Calculated properties

subsurface interstitial N under the Mo(111) surface (the most weakly bound atom of an adsorbed layer of 5.8 N atoms/nm² (3 per cell), with the others left on the surface, most stable site up to 2.15 Å deep) was studied in BEEF-vdW on rescaled rev-vdW-DF2 geometries (remark: the same calculation in rev-vdW-DF2 missed its lab check on pure metals), where its ΔE vs. N(ads) equals 1.34 eV.
Within HSE, Ta substituting for Hf complexed with Al substituting for Hf in monoclinic hafnium oxide (charge +1, spin 1/2, about C1 symmetry, nucleus: Hf with 7 O at 2.03 to 2.31 Å, 2.31 Å from the atom with the most spin) (remark: a lower, rearranged state exists; the isotropic part lacks core polarization) is found to have a smallest-magnitude principal value of the ¹⁷⁷Hf hyperfine tensor of -13.1 MHz, a ¹⁷⁷Hf principal hyperfine coupling constant (middle by magnitude) of -13.6 MHz and a largest-magnitude principal value of the ¹⁷⁷Hf hyperfine tensor of -15.7 MHz.
hexagonal Co (cobalt) in P6$_{3}$/mmc, no. 194 (isotropic in-plane tensile strain, (10$\bar{1}$0) orientation, out-of-plane lattice spacing optimized) was studied in GGA-PBEsol, where its average in-plane true stress at 0.8% biaxial strain equals 3.38 GPa, its average in-plane true stress at 2% biaxial strain equals 8.05 GPa, its average in-plane true stress at 4% biaxial strain equals 14.5 GPa and its average in-plane true stress at 6% biaxial strain equals 19.7 GPa.
an extra Pt atom in amorphous Si3N4 (charge 0, mean over cells' lowest sites) was studied in r²SCAN (remark: this method missed its lab check; a learned potential made the glass; the guest binds to a flaw of the glass in some cells), where its shortest interatomic distance from Pt equals 2.04 Å.
Within PBEsol on HSE06 geometries, Hg substituting for Sn in tetragonal rutile tin dioxide (charge 0, spin 1, about D2h symmetry, nucleus: O with 3 Sn at 2.06 to 2.07 Å, 4.68 Å from the atom with the most spin, mean of 2 alike) is found to have a ¹⁷O isotropic hyperfine coupling constant of -5.84 MHz, an axial component of the ¹⁷O hyperfine tensor, (A∥ − A$_{iso}$)/2 of -2.68 MHz, an eQV_zz/h at the ¹⁷O nucleus of 6.66 MHz and a spin density integrated over the atom's Voronoi cell of 0.032 electrons.
Within r²SCAN on HSE06 geometries, Re substituting for Ti in rutile titanium dioxide in P4$_{2}$/mnm, no. 136 (charge 0, spin 3/2, about D2h symmetry, nucleus: O with 3 Ti at 1.94 to 1.99 Å, 5.45 Å from the atom with the most spin, mean of 4 alike) is found to have an eQV_zz/h at the ¹⁷O nucleus of 1.30 MHz and a spin density integrated over the atom's Voronoi cell of 0.000 electrons.
Within PBEsol on r²SCAN+rVV10 geometries, perovskite BaZrO$_{3}$:Na,F (1 Na_Ba + 1 F_O per 8 f.u.) (lowest-energy configuration found, zero stress, Amm2, pseudocubic axes a ≤ b ≤ c) (remark: this method missed its lab check) is found to have a clamped-ion permittivity ε$_{∞}$,a of 4.81, an ε$_{∞}$ along b of 4.81 and a cc component of the high-frequency dielectric tensor ε$_{∞}$ of 4.68.
Within r²SCAN on r²SCAN+rVV10 geometries, a C atom (in C2F2; bonded to C and F, and to Si of the surface) of reacted hexafluorobutadiene (split into C2F3 (on N and Si), C2F2 (on N and Si) and F (on Si)) on bare β-Si3N4(0001) (coverage 0.67 per nm²) (remark: the surface is metastable, as it has a lower form; other products may be lower) is found to have a net Bader charge of the carbon atom in the ground state of 0.12 e, a net Bader charge of the core-ionized carbon atom, core-hole charge included of -0.77 e and a gain in QTAIM electron population of the adsorbate due to the core hole (exaggerates the charge transfer) of 0.46.
the gas-phase oxidative addition Ir(EtCp)(CO) + SiH2Cl2 → IrH(SiHCl2)(EtCp)(CO) was studied in ωB97X-D3(BJ), where its transition-state entropy at 298 K and 1 bar (relative to the separated reactants, triplet path) equals -174.3 J/(mol K) and its zero-point contribution to the transition-state enthalpy (relative to the separated reactants, triplet path) equals -7.4 kJ/mol.
An O atom (bonded to 2 In and 1 Ga; 2.77 Å from the defect) at an O vacancy holding one H (charge -1; as H on metal; the missing O was bonded to 2 In and 1 Ga; nearest metals Ga at 1.6 Å, In at 2.4 Å, In at 2.5 Å, Ga at 3.2 Å and Ga at 3.4 Å) in amorphous In-Ga oxide (In:Ga = 1:2) was studied in HSE06 on r²SCAN geometries (remark: such values missed their lab check; a learned potential made the glass; metals trap two of the electrons, and in HSE06 such forms are almost never as stable as charge +1; includes a lasting rearrangement of the glass), where its ¹⁷O quadrupolar coupling constant C_Q equals 5.38 MHz.
One HF molecule in amorphous As2Se3 (at one cell's lowest site, centred 2.83 Å from the nearest atom of the undisturbed glass, closest contact H to Se 2.12 Å) was studied in rev-vdW-DF2 on r²SCAN+rVV10 geometries (remark: not checked against measurements; a learned potential made the glass), where its solution energy (relative to the free gas, negative if bound) equals -0.44 eV.
Within DD-PBE0 on r²SCAN geometries, a single Co interstitial in densified amorphous SiO$_{2}$ (E$_{F}$ = (E$_{VBM}$ + E$_{CBM}$)/2) (remark: not checked against measurements; the glass is a bond-switching model) is found to have a stable charge state q of 2 e.